Formula & Symmetry & Case & Theory & Remark & Result \\
\hline
W5Cr3N8 & P3m1 & - & BEEF-vdW & - & near-Fermi-level density of states (DOS, window half-width ≈ 0.4 eV) 0.491 states/eV per atom; degree of spin polarisation around EF 21.60 %; maximum local spin moment 1.920 Bohr magnetons \\
LiLuTe2 & P-3m1 & - & PET-MAD-S 1.6 (machine-learned potential) & - & lowest zone-center optical phonon frequency (negative if imaginary) 97.18 cm^-1 \\
Nb2Zn3Ga & R-3m & neutral point defect V_Zn, 24-atom simulation cell & HSE06 & - & near-Fermi-level density of states (DOS, window half-width ≈ 0.4 eV) 0.389 states/eV per atom \\
Rh3Ni2CuAl6 & C2/m & (001) surface, 18.7 Å film & HSE06 & - & electron work function 4.88 eV \\
TaNbCSe2 & P3m1 & 2D sheet, number of layers: 3 & r2SCAN+D3(BJ) & doubtful: the differences between the cells may be largely numerical noise or rounding & electron work function 5.14 eV \\
ZnInNO & Pmc2_1 & (010)-oriented surface, film thickness 17.4 Å & HISS+SOC & - & E_vac − E_CBM 4.90 eV \\
AuZn5 & P2_1/m & - & PBEsol & - & volume per atom 14.6 Å3/atom \\
Ta2W5 & R-3m & - & HSE06 & - & near-Fermi-level density of states (DOS, window half-width ≈ 0.2 eV) 0.315 states/eV per atom \\
zirconium orthogermanate & I4_1/amd & (110)-oriented surface, film thickness 7.1 Å & PBEsol & - & calculated Eg 3.39 eV \\
Rb2Zn2OS2 & C2/m & neutral point defect V_O, 28-atom supercell, elemental reference states & r2SCAN & - & ΔEf 4.25 eV \\
Zr3CrO & Cmcm & - & PBEsol & - & volume per atom 15.9 Å3/atom \\
LaFAt2 & R3m & - & rVV10 & - & volume per atom 33.2 Å3/atom \\